Computed values

formula; case; method; remark; QCC C_Q for Zn-67 [MHz]
a-In–Ga–Zn–O with cation ratio In:Ga:Zn = 1:4:1; "Zn atom (bonded to 4 O; 3.57 Å from the defect) at an O vacancy with one H 2.0 Å away (charge -1; as H on metal; the missing O was bonded to 1 In and 2 Ga; the metals nearest to the vacant site are Ga at 1.5 Å, In at 1.6 Å, Ga at 2.3 Å, Ga at 3.3 Å and Zn at 3.6 Å)"; HSE06 on r2SCAN geometries; "such values missed their lab check; a learned potential made the glass; metals trap two of the electrons, and in HSE06 such forms are almost never as stable as charge +1"; 31.4